| Formula | Case | Functional | Remark | (+1/0) charge transition level above the VBM of amorphous Si3N4 [eV] |
|---|---|---|---|---|
| DB_N (Si–N–Si site) in the vicinity of the SiO2-on-Si3N4 interface | 3.7 Å into the a-Si3N4 from interface 2 | HISS | one site in one model; a metastable level in HSE06; the glass itself may hold the carrier; the defect moves or rebonds away from this site; the same calculation in HSE06 missed its lab check | 0.78 |